Crystal  Symmetry  Case  Method  Result  measured
Mn2 O4 Zn1  Imma  -  DFT (PBE)  unit-cell edge length a 5.864 Å; b lattice parameter 5.972 Å; c lattice constant 8.712 Å; ρ 5.208 g cm⁻³; mean nearest-neighbour distance 1.959 Å; shortest O nearest-neighbour distance 1.917 Å  Mn2 O4 Zn1 (hetaerolite, I41/amd): density 5.252 g/cm³ (X-ray density)
HfZr2TiO8  I-42m  +0.5% uniaxial strain along [110]  r2SCAN meta-GGA  unit-cell edge length a 5.030 Å; c lattice constant 10.40 Å; ρ 6.771 g cm⁻³; mean nearest-neighbour distance 1.981 Å; shortest Ti nearest-neighbour distance 1.851 Å; largest Ti–ligand distance in the first coordination shell 1.863 Å  -